When the (110) surface of Li2AgIn (F-43m) (11.5 Å film) is calculated with WC, the density of states within about 0.2 eV of the Fermi energy is 0.412 states/eV per atom.

When the (11-20) surface of GaBP2 (P3m1) (3.5 Å film) is calculated with SCAN (remark: doubtful: it includes the strain energy of another functional's geometry), the γ_surf is 0.5 J/m2.

When the (001) surface of NaSb (P21/c) (5.6 Å film) is calculated with DFT-PBE, the γ_surf is 0.2 J/m2.

When TaReS₂Te₂ (No. 44) is calculated with DFT-PBEsol, the ΔH_f is -0.6 eV per atom.

We ran DFT-r2SCAN on a neutral N vacancy (next to 5 Hf and 1 Zr) in Hf4ZrN5 (I4/m) (30-atom cell) and found that its average outward relaxation of the first-neighbor shell around the defect is 0.012 Å and its largest displacement of a host atom is 0.044 Å.

When a sheet of MgH4ZnO4 is calculated with HSE06@PBE, the calculated largest E_g near the Fermi energy is 4.394 eV and the calculated energy gap between occupied and unoccupied states is 4.394 eV.

We ran rev-vdW-DF2 on TiTaTe₄ (No. 164) and found that its density of states within about 0.4 eV of the Fermi energy is 0.565 states/eV per atom.

We ran DFT-PBEsol on the (100) surface of orthorhombic NiGe (Pnma) (10.6 Å film) and found that its density of states within about 0.2 eV of the Fermi energy is 0.441 states/eV per atom.